First-principles data

According to hybrid DFT (HSE06), CeRh3 (space group Pm-3m) has a formation energy from the elements of -0.70 eV per atom.